According to GGA-PBEsol, the (11$\bar{2}$0) face of La-Y-Bi compound LaYBi$_2$ (space group R$\bar{3}$m, rhombohedral) (film 11.3 angstroms in thickness) has a mean density of states in a window of roughly ±0.2 eV centred on E$_F$ of 0.394 states/eV per atom.